Compound	Space group	System	Method	Cleavage energy [J/m²]
In2PbF4	I4/mmm	sheet, 1 layer	DFT (LDA)	0.49